Simulation summary

| crystal | symmetry | method | remark | heat of formation [eV per atom] |
|---|---|---|---|---|
| Mg2Zn3S5 | I-4m2 | r²SCAN | - | -1.24 |
| TaNbIr intermetallic | Fmmm | LDA | doubtful: it includes the strain energy of another functional's geometry | -0.36 |
| perovskite-type CeRh3B | - | PBEsol | - | -0.73 |
| SbTe | Fm-3m | PBEsol | - | 0.00 |
| C26H26Br2N2S3 | P-1 | LDA | doubtful: it includes the strain energy of another functional's geometry | -0.06 |
| La4NbSe2S | Fmmm | vdW-DF2 | doubtful: it includes the strain energy of another functional's geometry | -1.24 |
| BaNiPb3 intermetallic | I4mm | TM | doubtful: it includes the strain energy of another functional's geometry | -0.29 |
| In3AlP2Sb2 | P-4m2 | LDA | - | -0.17 |
| Ti2Nb3Ni5 intermetallic | P4/mmm | RPA@r²SCAN | - | -0.20 |
| Ti5Se4 (titanium selenide) | I4/m | r²SCAN | - | -1.18 |
| InBiSe2 | C2/m | r²SCAN | - | -0.49 |
| PtC2O4 | P2_1/c | r²SCAN+rVV10 | - | -0.87 |
| Al4Sb3Se | Cmmm | r²SCAN | - | -0.09 |
| Mg5PbSSe5 | R3 | r²SCAN | - | -1.30 |
| Li2BaSnSTeSe2 | Cm | MACE-MPA-0 (machine-learned potential) | - | -1.13 |
| TaPt2Al2Ge (tantalum platinum aluminum germanide) | I4/mmm | r²SCAN | - | -0.53 |